DFT results

Q: What does r2SCAN+rVV10 give for the reaction Zr(OiPr)2* + iPrOH(g) → Zr(OiPr)3* + H* (on O) at a top Zr atom (originally bonded to 6 O) on adsorbate-free m-ZrO₂(1̄11) (1.33 nm² cell) (remark: not checked against measurements; a state may be metastable; crowded by its periodic images)?
A: The reaction energy of the ligand's uptake is -0.61 eV.

Task: estimate the RPBE//rev-vdW-DF2 result for the reaction Ru(C2H5)Cp(CO)2* → Ru(cyclo[CCHCHCHCH])(C2H5)(CO)2* + H* on Ru(10-15) precovered with 11.8 H per nm² (1.69 nm² cell) (remark: only an estimate, as no saddle converged; it binds differently on the clean surface).
Answer: energy of the transition state less that on the clean surface, both relative to the gas 1.70 eV

Task: estimate the r2SCAN ΔSCF on r2SCAN+rVV10 geometries result for an O atom (in O4Ru; bonded to Ru; one of 2 alike) of reacted RuO4 (turned into CH3O4Ru (with CH3 from the slab, on Si)) on α-cristobalite SiO2(101) with 4.9 Si-CH3 per nm² (coverage 0.61 per nm²) (remark: not checked against measurements; other products may be lower; less sure, as electrons probably drifted into a level that the hole pulls down).
Answer: core-level O 1s binding-energy shift (relative to O bonded to Ru in gaseous RuO4) -2.39 eV and final-state (screening) part of the O 1s shift (relative to O bonded to Ru in gaseous RuO4) -1.37 eV

Q: What does r2SCAN+rVV10 on rev-vdW-DF2 geometries give for an ordered monolayer of the carboxylic acid C11H5F17O2 (R-COOH → RCOO* + H*, R = 1H,1H,2H,2H-perfluorodecyl, H* on a surface anion) on clean wurtzite ZnO(101̄0) slab (2.39 molecules per nm², 2 per cell) (remark: not checked against measurements)?
A: The reaction energy per molecule (from the uncoated surface and the gas, negative if favourable) is -3.42 eV.

Q: What does r2SCAN+rVV10 give for the reaction Si-C + HBr → Si-Br + H-C of one molecule with one Si-C bond in organosilicate glass (SiCOH) with CH2 as a quarter of its bridges (modelled as Si32C16O48H32) (at the bond with the lowest transition state found) (remark: barely checked against measurements; the glass is a bond-switching model; probably about 0.2 eV too low, to judge by coupled cluster on molecules)?
A: The activation barrier (from the molecule's lowest state beside the bond) is 1.39 eV.

Task: estimate the rev-vdW-DF2//r2SCAN+rVV10 result for the reaction NH3(g) → N(surface) + 3/2 H2(g) on C54-TiSi₂(001), restructured from the clean surface, after adsorbing 7.7 N per nm² (1.57 nm² cell) (remark: not checked against measurements; a rebuilt layer, which a real surface needn't reach).
Answer: mean reaction energy (from zero up to this coverage) -0.62 eV

Q: What does PBEsol on r2SCAN+rVV10 geometries give for a polar Pca2_1 Hf₀.₅Zr₀.₅O₂(111) slab between the (0001) faces of two ruthenium electrodes shorted together (6 cation planes thick, ordered alloy, hcp Ru strained to fit the film, abrupt single-domain model, polarization counted from cubic fluorite, with Mo in place of the metal of the electrode's first plane at its top interface, polarized toward the top interface) (remark: not checked against measurements)?
A: The shift of the top interface's electron barrier from the unmodified interface's is -0.65 eV.

Task: estimate the r2SCAN with HSE06 band edges result for gold incorporated on the aluminum sublattice (AuAl) in cubic InAl₃P₄ (P4̄3m) (an ordered alloy) (remark: such peaks were too low in GaN).
Answer: emission peak if radiative (electron capture at charge 0) 1.20 eV